Simulation summary

Within HSE06 hybrid DFT, triclinic Rb3SbBrCl5 [P1] is found to have a calculated direct gap Eg^dir of 4.13 eV.
Within r2SCAN+U, Ni2(PO4)F [C2/m] is found to have a spin polarisation of the current along its most favourable direction of 0.0 %, a largest altermagnetic splitting between spin-up and spin-down bands of 0.00 eV, an average AM spin splitting of 0.000 eV and an energy gain of the most stable altermagnetic configuration over the lowest non-altermagnetic one of -6.1 meV per magnetic atom.
Within AFQMC on cohesion (against r2SCAN+rVV10), rock-salt SrS [Fm-3m] is found to have an AFQMC correction to the cohesive energy of -0.16 eV/atom.
monoclinic Fe4Na3O8 [C2/m] was studied in r2SCAN+U, where its formation energy per atom equals -1.69 eV/atom.
KBaCo2O4 [I-4] was studied in r2SCAN+U, where its maximum magnetic moment on an individual atom equals 2.78 μ_B and its μ_0M_s equals 0.10 T.
KY2SbSe2 [P-3m1] was studied in r2SCAN meta-GGA, where its V/N equals 29.6 Å3/atom.
orthorhombic MnSrAs2 [Imm2] was studied in r2SCAN meta-GGA, where its V/N equals 23.4 Å3/atom.
Within r2SCAN+rVV10, antifluorite dimagnesium carbide is found to have a shear modulus μ of 90 GPa and a Young's modulus of elasticity of 207 GPa.